First-principles data

| crystal | symmetry | case | functional | remark | result |
|---|---|---|---|---|---|
| amorphous phase of InGaZnO4 | - | reaction Ga-O + CH3OH → Ga-OCH3 + H-O of one molecule with one Ga-O bond, at one 2.01 Å bond picked as typical, with the attacked Ga bonded to 5 O, and the leaving O to 2 Ga and 2 Zn at angles of 89°, 106° and 126° to the bond | PBE0-D3(BJ) on r2SCAN+rVV10 geometries | a learned potential made the glass | theoretical gap of the cell at Γ (before the molecule comes) 3.42 eV |
| monoclinic HfO2 | P21/c | Lu on Hf's site next to interstitial Cu, charge +1, spin 1/2, about C1 symmetry | PBEsol on HSE06 geometries | - | net spin on all the Cu atoms 0.51 electrons; net spin on all the Hf atoms 0.00 electrons; net spin on all the Lu atoms 0.00 electrons; net spin on all the O atoms 0.49 electrons |
| the reaction Ni(CH2CHCH2)(Cp)* → Ni(CH2CHCH2)* + (Cp)* on Ni-terminated δ-Ni2Si(100) (axes b < a < c) precovered with 2.9 N(CH3)2 per nm² | - | 1.05 nm² cell | harmonic transition-state theory on r2SCAN+rVV10//rev-vdW-DF2 | the same calculation in rev-vdW-DF2 missed its lab check on clean surfaces' barriers; the layer rearranges into a higher form than its reference, and a lower one may exist; an adsorbate's ring lies on the surface, and has nearly left its metal; the barrier may be too high, as the path starts above the reactants' lowest state; may be too fast, as any rise to the separated fragments isn't counted | log10 of the forward rate constant in s⁻¹ (200 °C) 2.0; log10 of the forward rate constant in s⁻¹ (300 °C) 4.0; log10 of the forward rate constant in s⁻¹ (400 °C) 5.4 |
| amorphous Ga-Zn-O with Ga:Zn = 1:1 | - | Ga atom (bonded to 5 O; 3.86 Å from the defect) at an O vacancy (charge +2; the missing O was bonded to 2 Ga and 1 Zn; nearest metals Zn at 1.8 Å, Ga at 2.0 Å, Ga at 2.4 Å, Ga at 3.0 Å and Zn at 3.2 Å) | LAK on r2SCAN geometries | such values missed their lab check; a learned potential made the glass | quadrupole coupling C_Q of ⁷¹Ga 17.8 MHz |
| Ru(PF3)5 adsorbed on Ru(0001) precovered with 7.5 H per nm² | - | 1.59 nm² cell | r2SCAN+rVV10//rev-vdW-DF2 | the same calculation in rev-vdW-DF2 missed its lab check on clean surfaces | adsorption energy (negative if bound) -0.82 eV; change in adsorption energy from the clean surface (positive if weaker) -0.03 eV |
| the reaction cyclo[CH2CH2CH2CH2CH2]* → cyclo[CH2CH2CH2CH2CH]* + H* on Pt(111) | - | - | rev-vdW-DF2 | not checked against measurements | reaction energy (each species adsorbed separately) -0.17 eV |
| monoclinic ZrO2 | P21/c | Ga on Zr's site, charge +1, spin 1, about C1 symmetry, nucleus: O with 1 Ga at 1.89 Å and 2 Zr at 2.14 to 2.15 Å, 2.62 Å from the atom with the most spin | r2SCAN on HSE06 geometries | a lower, rearranged state exists | quadrupole coupling eQVzz/h of ¹⁷O -3.03 MHz; net spin on the atom (in its Voronoi cell) 0.107 electrons |
| polar orthorhombic ZrO2 with Ce substituting for 12.5% of the cations | - | (001) film at 0% biaxial strain, one quasi-random Zr28Ce4O64 cell, uniform polarization reversal with the polar and spacer layers swapping roles | r2SCAN+rVV10 | - | mean travel of the anions relative to the cations 0.528 Å; effective charge of an anion over its travel -1.95 e |
| amorphous Ga-Zn-O with Ga:Zn = 2:1 | - | Ga atom (neighbours O at 1.85, 1.86 and 1.91 Å; H at 1.54 Å; nearest metal Zn at 3.04 Å; 1.54 Å from the defect) at interstitial H (charge -1; as H on metal; nearest metals Ga at 1.5 Å, Zn at 2.2 Å, Ga at 2.7 Å, Ga at 3.2 Å and Zn at 3.7 Å) | r²SCAN | such values missed their lab check; a learned potential made the glass; usually not the lowest form at this charge; the sign means little, as η is near 1 | quadrupole coupling C_Q of ⁷¹Ga 26.7 MHz; field-gradient asymmetry η 0.97 |
| MoC | P-6m2 | interstitial F, under 1 bar of F2, if no compound forms | RPBE on rescaled r2SCAN geometries | not checked against measurements | log10 of the solubility in F atoms per host atom (100 °C) -41.2; log10 of the solubility in F atoms per host atom (400 °C) -24.7; log10 of the solubility in F atoms per host atom (800 °C) -17.0 |
| CaO | Fm-3m | in tension along [111], other stresses relaxed | r²SCAN | past the first instability in r2SCAN | shortest Ca-O distance (among the unstrained crystal's neighbours, at the highest stress) 2.8 Å; longest Ca-O distance (among the unstrained crystal's neighbours, at the highest stress) 2.80 Å |
| amorphous multicomponent oxide with In, Ga and Zn cations in a mole ratio of 1:2:1 | - | 99 O atoms, defect-free, quenched sample 7 | HSE06 on r2SCAN geometries | such values missed their lab check; a learned potential made the glass | mean size of the quadrupole coupling C_Q of ¹⁷O (over all) 4.22 MHz; mean size of the quadrupole coupling C_Q of ¹⁷O (over the 58 bonded to 3 metals) 5.32 MHz; mean size of the quadrupole coupling C_Q of ¹⁷O (over the 40 bonded to 4 metals) 2.68 MHz |
| hexagonal lanthanum(III) oxide | No. 164 | Ge_La center, net spin 1 μB at charge -2 and 0 μB at charge -3 | HSE | one charge is never the lowest (negative U); it has rearranged away from the named sites; the host also self-traps holes; such energies were too low in their lab check | vertical emission energy if radiative (hole capture at charge -3) 3.27 eV; vertical photoionization energy (hole release from charge -2) 5.12 eV |
| a-SiO2 with 4.1 surface OH sites per nm² | - | etch step (*O)Si(OH)3 + H2O(g) + H2O(g) → *OH + H2O(g) + Si(OH)4(g) (H2O breaking the last Si-O back bond, with a second H2O as the proton's relay; once the site has reacted with 2 H2O), at the Si that starts bonded to O at 1.62, O at 1.63, O at 1.63 and O at 1.63 Å, whose 1.63 Å bond breaks, 1.45 nm² cell | r2SCAN+rVV10 | one patch of a glass that a learned potential made; one site of one small amorphous model; the surface is metastable, as it has a lower form | highest occupied level of the slab (before the step, relative to vacuum) -7.85 eV; lowest unoccupied level of the slab (before the step, relative to vacuum) -1.60 eV; highest occupied level of the slab (after the step, with any gaseous product gone, relative to vacuum) -7.95 eV; lowest unoccupied level of the slab (after the step, with any gaseous product gone, relative to vacuum) -1.70 eV |
| amorphous In-Ga-O with In:Ga = 3:1 | - | In atom (bonded to 6 O at 2.09 to 2.32 Å), defect-free, quenched sample 7 | HSE06 on r2SCAN geometries | such values missed their lab check, which had only other elements; a learned potential made the glass | quadrupole coupling C_Q of ¹¹⁵In -189 MHz |
| zinc blende Si0.5Ge0.5 | - | Co_Si center, an ordered alloy, charge -1, spin 1, about Cs symmetry, nucleus: Si with 4 Ge at 2.41 to 2.42 Å, 3.9 Å from the atom with the most spin, mean of 2 alike | DD-PBE0 on HSE06 geometries | rough, as it's sensitive to the k-mesh; the isotropic part lacks core polarization | isotropic ²⁹Si hyperfine coupling a -3.51 MHz; axial ²⁹Si hyperfine coupling b (A∥ = a + 2b) 0.52 MHz |
| rutile titania | - | Ta_Ti center, net spin 0 μB at charge +1 and 1 μB at charge 0 | DD-r2SCAN | depends on the cell's size | transition level above valence band (+1/0) 3.16 eV; transition level below conduction band (+1/0) 0.32 eV |
| amorphous Ga-Zn-O with Ga:Zn = 1:5 | - | Ga atom (bonded to 4 O; 3.16 Å from the defect) at an O vacancy holding one H (charge +1; as H on metal; the missing O was bonded to 1 Ga and 2 Zn; nearest metals Ga at 1.7 Å, Zn at 1.9 Å, Zn at 2.1 Å, Ga at 3.2 Å and Zn at 3.2 Å) | LAK on r2SCAN geometries | such values missed their lab check; a learned potential made the glass; the sign means little, as η is near 1 | quadrupole coupling C_Q of ⁷¹Ga -8.7 MHz |
| rhombohedral YOF | R-3m | Sr on Y's site | DD-RSH-CAM | this charge state isn't settled | distance from the Sr atom to its nearest neighbour, O (charge -1) 2.45 Å; displacement of the Sr atom from the lattice site (charge -1) 0.10 Å |
| HfZrO4 | Pc | W on Hf's site next to Y on Hf's site, polar orthorhombic phase, Hf and Zr in alternate (001) planes, charge -1, spin 1, about C1 symmetry, nucleus: Y with 7 O at 2.16 to 2.35 Å, part of the defect, 3.51 Å from the atom with the most spin | PBEsol on HSE06 geometries | - | net spin on the atom (in its Voronoi cell) 0.003 electrons |
| one Ti atom on free-standing pristine monolayer h-BN, at 6% biaxial tension | - | where it lands | r2SCAN+rVV10 | - | Bader charge of Ti 0.48 e; Hirshfeld moment of Ti 3.10 μB; net spin moment 4 μB; shortest Ti-N distance 2.46 Å; shortest Ti-B distance 2.47 Å |
| orthorhombic rhodium silicide | No. 62 | Br_i center, Br takes a site of Si and pushes that atom out, under 1 bar each of HBr and H2, if no compound forms | RPBE on rescaled r2SCAN geometries | not checked against measurements; the lowest interstitial has a host atom off its site, which may take a high barrier to reach; the small cell strains the interstitial, raising its energy | log10 of the solubility in Br atoms per host atom (100 °C) -89.5; log10 of the solubility in Br atoms per host atom (400 °C) -51.8; log10 of the solubility in Br atoms per host atom (800 °C) -34.2 |
| NiCl2(10-14) | - | ligand transfer Cl* + Ga(CH3)3 → CH3* + GaCl(CH3)2, which hands CH3 to a top Ni atom (originally bonded to 5 Cl), 1.44 nm² cell | RPBE//r2SCAN+rVV10 | r2SCAN+rVV10 missed its lab check on barriers; a higher saddle may lie on the way; a lower path may exist; its electronic state is in doubt; the saddle may be that of another motion | activation barrier (from the adsorbed state) 0.48 eV; transition-state energy (relative to the separated reactants) 0.89 eV; reverse barrier (from the adsorbed products) 0.05 eV |
| zinc blende boron nitride | - | B_N center, charge 0, spin 1, about Cs symmetry, nucleus: N with 4 B at 1.55 to 1.58 Å, 2.6 Å from the atom with the most spin, mean of 2 alike | r2SCAN on HSE06 geometries | the ground state is unsure | quadrupole coupling eQVzz/h of ¹⁴N -0.25 MHz; net spin on the atom (in its Voronoi cell) 0.047 electrons |